crystal	symmetry	system	method	remark	result	experiment
2H-aluminum monophosphide	-	(10-10) slab, 10.0 Å thin film	LDA	-	ionization potential 5.75 eV	-
Cu2ZnPbS4	I-4, #82	neutral copper-site vacancy (V_Cu) (site 1 of 2), 32-atom supercell, referenced to the pure elements	LDA	doubtful: it includes the strain energy of another functional's geometry	formation energy 1.36 eV	-
W2SSe3	Pmc21, #26	nanosheet, 1-layer-thick film	r2SCAN+D3(BJ)	-	hole mass (harmonic mean over directions) 0.423 m_e	-
HfZrTi2O8	P2, #3	-	PBEsol	-	static dielectric constant 24.3	-
CaPbZrTiO6	Pm	-	r2SCAN	doubtful	mean electron effective mass 1.05 electron masses	-
GaInSb2	P3m1, #156	(11-20) slab, 8.8 Å thin film	PBE	-	electron affinity 3.78 eV	-
Cd3F2Cl4	I4/mmm, #139	-	PBE	doubtful	hole mass (harmonic mean over directions) 0.906 m_e	-
CoNiSi4	R-3m, #166	-	PBEsol	-	lattice constant a 3.771 Å; lattice constant c 18.49 Å; density 5.032 g/cm³; mean distance to the nearest neighbour 2.291 Å; shortest distance between two atoms 2.276 Å	-
carbon	R-3m, #166	nanosheet, 4 ML	optB86b-vdW	-	cleavage energy 0.44 J/m²	-
tetragonal silver gallium disulfide	-	(1 1 0) slab, 4.0 Å thin film	HSE06@PBE	-	calculated band gap 3.64 eV	bulk AgGaS2 (I-42d): band gap = 2.7 eV
In5N4As	Imm2, #44	(1 0 0) slab, 5.5 Å thin film	PBE	-	ionization potential 4.93 eV	-
manganous sulfide	Fm-3m, #225	chromium dopant on a manganese site (Cr_Mn), 12.5% Cr substitution	PBE	not the ground state	density of states within about 0.4 eV of the Fermi level 0.555 states/eV per atom; spin polarisation near the Fermi level -15.02 %; net spin moment of the cell 33.49 μB; largest spin moment on one atom 4.121 μB	-
Sn2S3Te	Ima2, #46	aluminum dopant on a tin site (Al_Sn) (next to 4 S and 2 Te), 1/8 substitution	PBE	-	substitution energy -1.19 eV	-
TiCo2Al	P4/mmm	(110) surface, 4.1 Å film	LDA	doubtful: it includes the strain energy of another functional's geometry	surface energy 2.21 J/m²	-
ScInGa4Al2N8	I-4m2, #119	-	MACE-MPA-0 (machine-learned potential)	-	bulk modulus 159 GPa	-
α-B	R-3m	neutral B vacancy (7-fold site), 48-atom cell, from the pure elements	rSCAN	doubtful: it includes the strain energy of another functional's geometry	formation energy 3.23 eV	-
Mo	-	(111) film, about 8 Å thick	vdW-DF2	-	density of states within about 0.2 eV of the Fermi level 0.767 states/eV per atom	-
double perovskite K2NaAlH6	-	-	LDA	-	formation energy -0.34 eV per atom	-
BaSr4Ta2Nb2O15	P3m1	-	PBEsol	doubtful: the cell and its end members may not have kept one structure	energy of mixing from Ba5Ta2Nb2O15 and Sr5Ta2Nb2O15 in the P-3m1 structure -1.111 meV/atom	-
SnPtS4	P-3m1	-	r2SCAN+D3(BJ)	-	lattice constant a 3.597 Å; lattice constant c 11.14 Å	-
InGaSeTe	P3m1, #156	nanosheet, 2 ML	PBE+D3(BJ)	-	ionization potential 5.01 eV	-
D022 VNi3	-	-	PBEsol	-	density of states within about 0.2 eV of the Fermi level 0.659 states/eV per atom; mean Fermi velocity 2.740 10⁵ m/s	-
Nb5CN4	I4/m, #87	(1 1 0) slab, 14.8 Å thin film	PBEsol	-	surface energy 1.82 J/m²	-
platinum	Fm-3m, #225	-	r2SCAN+SOC	doubtful	density of states within about 0.4 eV of the Fermi level 1.324 states/eV per atom	-
CdHgTe2	P3m1, #156	(11-20) slab, 11.5 Å thin film	r2SCAN	-	electron affinity 4.15 eV	-
CoAl5	-	(001) thin film, ~13 Å slab cut parallel to {111} of the cubic parent structure, with In occupying the outermost Al sites	LDA	-	density of states within about 0.2 eV of the Fermi level 0.559 states/eV per atom	-
monazite-type bismuth orthoarsenate	-	neutral hydrogen interstitial defect (H_i), 24-atom supercell, referenced to the pure elements	r2SCAN	-	formation energy 0.91 eV	-
Ga2TeSe	P3m1, #156	-	PBE+D3(BJ)	-	lattice constant a 3.932 Å; lattice constant c 32.58 Å	-
diboron trioxide	R-3c, #167	nanosheet, 2 ML	rev-vdW-DF2	-	cleavage energy 0.28 J/m²	-
V4Sn3GeH4	P-6m2, #187	-	MACE-MPA-0 (machine-learned potential)	doubtful: it relaxed to a cell whose proportions differ from the given one's by over 8%	volume 12.4 Å³ per atom	-
In5P2AsSb2	R3m, #160	(11-20) slab, 8.7 Å thin film	PBEsol+D3(BJ)	doubtful: it includes the strain energy of another functional's geometry	surface energy 0.70 J/m²	-
In2GaAl2Sb5	Imm2	-	PBE	-	volume 32.5 Å³ per atom	-